Computed values

hydroxylated α-Al2O3(0001), with 15.3 bridging OH per nm², surface O atom (bonded to 2 Al, and to Hf of the adsorbate; level with the adsorbate-free surface's top heavy atom; one of 3 alike) beside the adsorbed product of the step O-H* + (O)2HfCl2* → (O)3HfCl* + HCl (earlier: HfCl4 binds at O-H and loses Cl as HCl, then the grafted group loses Cl as HCl to another O-H), coverage 0.73 per nm² by r2SCAN+rVV10 (remark: the product may have lower forms) => shortest bond length O-Al 1.82 Å, longest bond length O-Al 1.92 Å, bond length O-Hf (to the adsorbate) 1.91 Å